First-principles data

aluminum-doped 4H-SiC with a doping concentration of 10^20.25 cm⁻³, annealed at 1250 °C after growth at 2200 °C, an anion share of 1 and a hydrogen pressure of 10^−3 bar by HSE06 defect energies in mass action (remark: hydrogen from H2 or its compound with the anion, whichever gives it the lower chemical potential) -> log₁₀(p/cm⁻³) 19.29, supersaturation (μ − μ_sat) -0.0486 eV